{"compound": "SiO2 (amorphous, free surface OH: 1.4 nm⁻²)", "system": "etch step (*O)SiF3 + H2O(g) → *OH + SiF3(OH)(g) (H2O breaking the last Si-O back bond; once the site has reacted with 2 HF), surface Si with pre-reaction bonds to F of 1.56, 1.57 and 1.58 Å and to O of 1.59 Å, of which the 1.59 Å one breaks, lateral cell area 1.45 nm²", "method": "r²SCAN+rVV10", "remark": "not checked against measurements; one patch of a glass that a learned potential made; one site of one small amorphous model; the surface is metastable, as it has a lower form", "E_ads of the reactant (negative if bound) [eV]": -0.63, "overall reaction energy (isolated reactants to isolated products) [eV]": 0.30, "reaction energy ΔE at the most favourable site found (isolated reactants to isolated products) [eV]": 0.24, "energy of the adsorbed products relative to the separated reactants [eV]": -0.55, "desorption energy of the gas-phase product [eV]": 0.85}